First-principles data

compound; theory; atomic volume [A^3/atom]
rhombohedral TbOF; PET-OMat-S (machine-learned potential); 14